DFT results

MgLaPd2 (R-3m) by PBEsol => density of states within about 0.2 eV of the Fermi level 0.480 states/eV per atom, mean Fermi velocity 5.066 10⁵ m/s
Ca2TaO4 (I4/mmm), on the lattice of Sr2TaO4 by SCAN+rVV10 => density of states within about 0.2 eV of the Fermi level 0.415 states/eV per atom
Sc4Zr2Al2SiC (I4/mmm) by MGGAC => density of states within about 0.2 eV of the Fermi level 0.430 states/eV per atom
LaCoGeN (P4/nmm) by HSE06 => density of states within about 0.2 eV of the Fermi level 0.256 states/eV per atom